Calculated properties

1. RuAl(110) with 4.0 F per nm² on its terrace, etch step *AlF2 + *F → AlF3(g) (the Al is an adatom, and takes F from the terrace), simulation cell with a 1.00 nm² cross-section parallel to the surface: r²SCAN+rVV10 (remark: not checked against measurements; r2SCAN+rVV10's magnetism here may be an artefact) energy of reaction with the products at infinite separation 1.70 eV, reaction energy to the adsorbed products, before desorption -0.09 eV, ΔE_des of the gaseous product 1.79 eV
2. elementary step SiCl2CH2CHCH2* → SiClCH2CHCH2* + Cl* at the Co/Si-terminated (100) surface of CoSi: rev-vdW-DF2 (remark: not checked against measurements) surface reaction energy ΔE, each adsorbate in its own cell -0.04 eV
3. the reaction CHC* → C2* + H* on N/Ti-terminated TiN(100): optB88-vdW//rev-vdW-DF2 (remark: not checked against measurements) surface reaction energy ΔE, each adsorbate in its own cell 1.47 eV
4. Si2H6(ads) → 2 SiH3(ads) on Mo(110) with 8.9 preadsorbed Cl atoms per nm², 1.12 nm² of surface per periodic cell: rev-vdW-DF2 (remark: not checked against measurements; an adsorbed state may be short-lived; the layer rearranges into a higher form than its reference, and a lower one may exist) surface reaction energy ΔE, each adsorbate in its own cell 0.49 eV
5. dissociation of adsorbed CH3NH2 into adsorbed CH3 and NH2 on Si-terminated hexagonal MoSi2(10-11): optB88-vdW//rev-vdW-DF2 (remark: not checked against measurements) surface reaction energy ΔE, each adsorbate in its own cell -1.05 eV
6. Si0.5Ge0.5(100)-(2×1), with one H on each dimer atom, etch step H(g) → H (on the site's own Si), with the surface's Ge-Si parted (the first reaction of H• near the Si-Ge dimer bond of (*Ge)2(*GeH)SiH), bonded neighbors of one Si in the initial state: H (1.49 Å), Ge (2.38 Å), Ge (2.39 Å), Ge (2.44 Å), lateral cell area 1.22 nm²: HSE06-D3(BJ)//r²SCAN+rVV10 with a ωB97M-V cluster correction (remark: not checked against measurements; one random arrangement of the alloy) product energy with respect to the separated reactants -1.23 eV
7. Si(100)(2×1) with two H atoms per dimer (one on each Si), etch step (*Si)2(*SiH)SiH + H(g) → (*Si)(*SiH)SiH2 + *Si (H• breaking the Si-Si back bond; doped with As; As in place of a subsurface Si, two bonds from the site), computational cell spanning 1.18 nm² in the surface plane: rev-vdW-DF2//r²SCAN+rVV10 (remark: not checked against measurements; a state is metallic, and so sensitive to the k-mesh; for very heavy doping, and the dopant's effect is uncertain by about 0.1 eV) energy of reaction (infinitely separated reactants to product) -1.93 eV
8. SiI2* dissociation into SiI* and I* on the Si-terminated C49-TiSi2(021) surface (a < c < b): RPBE//rev-vdW-DF2 (remark: not checked against measurements; an adsorbate has partly split) surface reaction energy ΔE, each adsorbate in its own cell -0.97 eV
9. surface reaction HCl* + O* → OH* + Cl* on the Si-terminated NbSi2(10-12) surface: RPBE//rev-vdW-DF2 (remark: not checked against measurements; the surface itself rearranges) surface reaction energy ΔE, each adsorbate in its own cell -0.88 eV
10. reaction W((CH3)3CN)2(CH3NCH2)(N(CH3)2)* → W((CH3)3CN)2(N(CH3)2)* + CH3NCH2* on W(110): r²SCAN+rVV10//rev-vdW-DF2 (remark: this method puts whole depositions too far uphill) surface reaction energy ΔE, each adsorbate in its own cell -0.97 eV
11. organosilicate glass (SiCOH) with CH3/Si = 1 (Si22C22O33H66 model), reaction Si-CH3 + HF → Si-F + CH4 of one molecule with one Si-CH3 bond, for one 1.85 Å Si–C bond selected for low product energy, attacked Si coordinated by 3 O and 1 C, leaving C by 3 H and 1 Si, at 110°, 110° and 113° to the breaking bond: rev-vdW-DF2 on r²SCAN+rVV10 geometries (remark: the same calculation in r2SCAN+rVV10 missed its lab check on reaction energies; the glass is a bond-switching model) ΔE_r (free gas + empty glass → reacted glass + free gaseous byproduct, < 0 if favorable) -1.60 eV
12. methylated amorphous SiO2 (a model of SiOCH), with 2.8 Si-CH3 and 1.4 OH per nm², reaction O-[C4H12NSi]* + MoO2Cl2 → O-MoOCl2(O[C4H12NSi])* at a full inhibitor layer of bis(dimethylamino)dimethylsilane (bound by SiMe2(NMe2)2 + H* → SiC4H12N* + C2H7N; 0.7 per nm²), 1.45 nm² cell: r²SCAN+rVV10 (remark: not checked against measurements; one patch of a glass that a learned potential made; the slab may have a lower form) reaction energy before product desorption, relative to the separated reactants -0.37 eV